DFT results

r²SCAN+rVV10 predicts that Nb3MoSeS7 in R3m has a nearest-neighbour Mo–S distance of 2.43 Å, a nearest-neighbour Nb–S distance of 2.47 Å and a nearest-neighbour Mo–Se distance of 2.54 Å. r²SCAN+rVV10 gives CsRbTiSe2S in C2/m a nearest-neighbour Ti–S distance of 2.20 Å, a nearest-neighbour Ti–Se distance of 2.33 Å, a nearest-neighbour Rb–S distance of 3.31 Å and a nearest-neighbour Cs–S distance of 3.56 Å. r²SCAN+rVV10 predicts that CsZn5Cl11 in C2/m has a nearest-neighbour Zn–Cl distance of 2.23 Å and a nearest-neighbour Cs–Cl distance of 3.59 Å. r²SCAN gives Ba5Al5Sb in P-6m2 a smallest aluminum–aluminum separation d_min of 2.72 Å, a nearest-neighbour Ba–Al distance of 3.49 Å and a nearest-neighbour Ba–Sb distance of 3.49 Å. r²SCAN predicts that Nb4Ga2C in Fd-3m has a nearest-neighbour Nb–C distance of 2.26 Å and a nearest-neighbour Nb–Ga distance of 2.66 Å. r²SCAN predicts that Ti6Fe5Cu in Immm has a nearest-neighbour Ti–Fe distance of 2.57 Å and a nearest-neighbour Ti–Cu distance of 2.63 Å. r²SCAN gives CuZn2TeO6 in P2_1/c a nearest-neighbour Cu–O distance of 1.86 Å, a nearest-neighbour Te–O distance of 1.91 Å and a nearest-neighbour Zn–O distance of 2.01 Å. r²SCAN+rVV10 gives C9H11Cl3N2O3 in P-1 a nearest-neighbour H–O distance of 1.01 Å, a nearest-neighbour H–N distance of 1.02 Å, a nearest-neighbour C–H distance of 1.09 Å, a nearest-neighbour C–N distance of 1.16 Å, a nearest-neighbour C–O distance of 1.24 Å and a smallest carbon–carbon separation d_min of 1.40 Å. r²SCAN+rVV10 gives LaScTe2 in R3m a nearest-neighbour Sc–Te distance of 2.89 Å and a nearest-neighbour La–Te distance of 3.21 Å. r²SCAN gives Ba3In2Si4 in C2/m a smallest silicon–silicon separation d_min of 2.54 Å, a nearest-neighbour In–Si distance of 2.66 Å and a nearest-neighbour Ba–Si distance of 3.20 Å. r²SCAN+rVV10 gives C6H5NO2S3 in P2_1/c a nearest-neighbour C–H distance of 1.09 Å, a nearest-neighbour C–O distance of 1.21 Å, a smallest carbon–carbon separation d_min of 1.36 Å, a nearest-neighbour C–N distance of 1.37 Å and a nearest-neighbour C–S distance of 1.73 Å. r²SCAN gives Sc4Co2Ga5 in P2/m a smallest cobalt–cobalt separation d_min of 2.37 Å, a nearest-neighbour Co–Ga distance of 2.58 Å, a nearest-neighbour Sc–Co distance of 2.62 Å and a smallest gallium–gallium separation d_min of 2.64 Å.